Computed values

Formula, Symmetry, System, Theory, Remark, Result
Co3RuAl2, "Cm, #8", -, PBEsol, -, formation enthalpy -0.19 eV/atom
Ru4AgPt3Al8, "I4/mmm, #139", -, HSE06, -, calculated bandgap energy 0.00 eV
Au3Li4, "Immm, #71", -, PET-OMat-S (machine-learned potential), -, lowest optical phonon frequency at Γ (imaginary shown as negative) 26.21 cm-1
Hf2AgAs4, P-4m2, -, PBEsol, -, formation enthalpy -0.60 eV/atom
BaAu2P2, "I4/mmm, #139", -, PBEsol, -, average volume per atom 20.4 A^3/atom
Y2NiCd, "P21/m, #11", -, PBEsol, -, DOS within ~0.2 eV of EF 0.781 states/eV per atom
LaCoZn3, "Pm-3m, #221", P = 15 GPa, r2SCAN, doubtful, near-EF spin polarization 5.17 %; maximum atom-resolved spin moment 0.585 μ_B
cubic K2SnCl6, -, -, WC, doubtful, orientationally averaged effective hole mass (harmonic average) 1.283 m0